DFT results

Compound, Space group, System, Theory, Remark, Result, measured
Ti2CoNiSi2, "R3m, no. 160", +2% isotropic strain within the (0001) plane, r2SCAN, -, lattice parameter along the a axis 3.931 Å; c-axis length 19.85 Å; volumetric mass density 5.055 g/cm³; average nearest-neighbor distance 2.357 Å; minimum distance from Ni to its nearest neighbors 2.352 Å; maximum first-shell bond length around nickel 2.414 Å, -
K2NiF4-type Ca2GeO4, I4/mmm, -0.75% biaxial strain in the (001) plane, B1WC, -, theoretical band gap 4.92 eV, -
ZnSe, "R-3m, no. 166", -, HSE06+D3, -, volumetric mass density 4.760 g/cm³; average nearest-neighbor distance 2.443 Å; lattice parameter along the a axis 4.044 Å; c-axis length 21.34 Å; mean Zn-site bond distance (CN = 4) 2.491 Å, ZnSe (F-43m): density = 5.27 g/cm³ (300 K)
Hf2Sn3S6Se4, "P3m1, no. 156", at 3 gigapascals, r²SCANh, "doubtful: the step to a band edge, which was taken from another method's bands, may not hold here", theoretical band gap 1.38 eV, -